Calculated properties

LDA predicts that a neutral vacant O site (Va$_\text{O}$) (site 8 of 8) in monoclinic NbTaAl$_{2}$O$_{8}$ (Cm, monoclinic) (calculated in a cell of 36 atoms) has a calculated largest energy gap near the Fermi level of 2.632 eV and a calculated electronic gap between occupied and empty levels of 0.841 eV. PET-OMat-S (machine-learned potential) predicts that orthorhombic Zn$_{2}$Cu$_{3}$ (Immm, orthorhombic) has a softest optical mode frequency at q = 0 (negative if unstable) of 88.26 cm-1. PBEsol0 predicts that a neutral vacant Se site (Va$_\text{Se}$) in cubic Pb$_{4}$SeS$_{3}$ (Pm-3m, cubic) (calculated in a cell of 32 atoms) has a net μ$_{spin}$ per cell of 0.000 μ_B and a largest atomic spin magnetic moment of 0.000 μ_B. LDA gives the (100) orthorhombic NbTiO$_{4}$ surface (Cmmm, orthorhombic) (6.6 Å thick film) a mean density of states in a window of roughly ±0.2 eV centred on E$_{F}$ of 0.457 states/eV per atom.